Computed values

When a sheet of HfMoSe2Te2 is calculated with PBE (remark: doubtful), the E_vac − E_F is 5.00 eV.
When Li4MoFe3P4 in Amm2 (-2% biaxial strain in the (100) plane) is calculated with SevenNet-l3i5 (machine-learned potential), the volume per atom is 13.8 A^3/atom.